Calculated properties

With DFT-PBEsol, we obtain for Si6Ge5Sn (P3m1) a lattice constant a of 3.964 Å and a lattice constant c of 19.53 Å.